Computed values

Pb3BiRu2 (C2/m) was studied in HISS (remark: doubtful: the cell and its end members may not have kept one structure), where its RuBi2–RuPb2 mixing energy (Pnnm endmembers as reference) equals 71.14 meV per atom.

PbBi7Ru4 (Cm) was studied in HISS (remark: doubtful: the cell and its end members may not have kept one structure), where its RuBi2–RuPb2 mixing energy (Pnnm endmembers as reference) equals 35.97 meV per atom.